We ran r²SCAN on a defect pair of a Hf dopant on an Al site and a Hf dopant on an Al site (HfAl–HfAl) in α-Al$_{2}$O$_{3}$ (R$\bar{3}$c) (remark: some electrons of Hf_Al–Hf_Al(-3) may be the host's own) and found that its transition level ε(3−/2−) measured from the VBM is 7.06 eV.

We ran r²SCAN on a F dopant on an O site (FO) in alpha-quartz GeO$_{2}$ (P3$_{1}$21) and found that its transition level ε(1−/1+) measured from the VBM is 3.30 eV.